Computed values

(100)-oriented Si slab with a 2×1 reconstruction and every dimer atom singly terminated by H, recoil ejection of H from the surface, kick 50° from the outward normal at a random open azimuth to the outermost H, which has 1 H-Si bond to the surface, 1.18 nm² cell at 0 K
functional: DFT-r2SCAN
initial length of the H–Si bond to the surface: 1.49 Å
pre-recoil Bader charge Q_B of the H that receives the kick: -0.61 e